Computed values

1. AgGeSbO5 (C2/c): r²SCAN vibrational contribution to the free energy at 50 K 68 meV per atom, vibrational contribution to the free energy at 100 K 65 meV per atom, vibrational contribution to the free energy at 200 K 54 meV per atom, vibrational contribution to the free energy at 298 K 36 meV per atom, vibrational contribution to the free energy at 600 K -57 meV per atom, vibrational contribution to the free energy at 1000 K -234 meV per atom
2. CaSF (Cmce): r²SCAN vibrational contribution to the free energy at 50 K 42 meV per atom, vibrational contribution to the free energy at 100 K 40 meV per atom, vibrational contribution to the free energy at 200 K 27 meV per atom, vibrational contribution to the free energy at 298 K 5 meV per atom, vibrational contribution to the free energy at 600 K -106 meV per atom, vibrational contribution to the free energy at 1000 K -311 meV per atom
3. ScAlB2O6 (R-3, #148): r²SCAN vibrational contribution to the free energy at 50 K 107 meV per atom, vibrational contribution to the free energy at 100 K 107 meV per atom, vibrational contribution to the free energy at 200 K 103 meV per atom, vibrational contribution to the free energy at 298 K 94 meV per atom, vibrational contribution to the free energy at 600 K 38 meV per atom, vibrational contribution to the free energy at 1000 K -86 meV per atom
4. Al4RaS7 (Pmn2_1, #31): r²SCAN vibrational contribution to the free energy at 50 K 48 meV per atom, vibrational contribution to the free energy at 100 K 45 meV per atom, vibrational contribution to the free energy at 200 K 30 meV per atom, vibrational contribution to the free energy at 298 K 6 meV per atom, vibrational contribution to the free energy at 600 K -107 meV per atom, vibrational contribution to the free energy at 1000 K -315 meV per atom
5. SrNi(SeO4)2 (R-3): r²SCAN+U vibrational contribution to the free energy at 50 K 71 meV per atom, vibrational contribution to the free energy at 100 K 69 meV per atom, vibrational contribution to the free energy at 200 K 58 meV per atom, vibrational contribution to the free energy at 298 K 39 meV per atom, vibrational contribution to the free energy at 600 K -52 meV per atom, vibrational contribution to the free energy at 1000 K -227 meV per atom
6. C8H8Br2 (P2_1/c, #14): r²SCAN+rVV10 vibrational contribution to the free energy at 50 K 205 meV per atom, vibrational contribution to the free energy at 100 K 203 meV per atom, vibrational contribution to the free energy at 200 K 196 meV per atom, vibrational contribution to the free energy at 298 K 185 meV per atom, vibrational contribution to the free energy at 600 K 132 meV per atom, vibrational contribution to the free energy at 1000 K 23 meV per atom
7. ZnMg31O32 (Pm-3m, #221): r²SCAN vibrational contribution to the free energy at 50 K 74 meV per atom, vibrational contribution to the free energy at 100 K 74 meV per atom, vibrational contribution to the free energy at 200 K 69 meV per atom, vibrational contribution to the free energy at 298 K 59 meV per atom, vibrational contribution to the free energy at 600 K -9 meV per atom, vibrational contribution to the free energy at 1000 K -154 meV per atom
8. IrAgS2 (P2_1/m, #11): r²SCAN vibrational contribution to the free energy at 50 K 42 meV per atom, vibrational contribution to the free energy at 100 K 38 meV per atom, vibrational contribution to the free energy at 200 K 20 meV per atom, vibrational contribution to the free energy at 298 K -7 meV per atom, vibrational contribution to the free energy at 600 K -130 meV per atom, vibrational contribution to the free energy at 1000 K -351 meV per atom
9. Ba3IrC3N3 (P6_3/m, #176): r²SCAN vibrational contribution to the free energy at 50 K 74 meV per atom, vibrational contribution to the free energy at 100 K 70 meV per atom, vibrational contribution to the free energy at 200 K 53 meV per atom, vibrational contribution to the free energy at 298 K 27 meV per atom, vibrational contribution to the free energy at 600 K -85 meV per atom, vibrational contribution to the free energy at 1000 K -288 meV per atom
10. AgNiAlF6 (P-31c): r²SCAN+U vibrational contribution to the free energy at 50 K 56 meV per atom, vibrational contribution to the free energy at 100 K 53 meV per atom, vibrational contribution to the free energy at 200 K 41 meV per atom, vibrational contribution to the free energy at 298 K 20 meV per atom, vibrational contribution to the free energy at 600 K -80 meV per atom, vibrational contribution to the free energy at 1000 K -271 meV per atom
11. PdNd2BaO5 (P4/mbm, #127): r²SCAN vibrational contribution to the free energy at 50 K 50 meV per atom, vibrational contribution to the free energy at 100 K 47 meV per atom, vibrational contribution to the free energy at 200 K 33 meV per atom, vibrational contribution to the free energy at 298 K 11 meV per atom, vibrational contribution to the free energy at 600 K -99 meV per atom, vibrational contribution to the free energy at 1000 K -300 meV per atom
12. Zr3La4O12 (P-1, #2): r²SCAN vibrational contribution to the free energy at 50 K 57 meV per atom, vibrational contribution to the free energy at 100 K 55 meV per atom, vibrational contribution to the free energy at 200 K 45 meV per atom, vibrational contribution to the free energy at 298 K 27 meV per atom, vibrational contribution to the free energy at 600 K -68 meV per atom, vibrational contribution to the free energy at 1000 K -250 meV per atom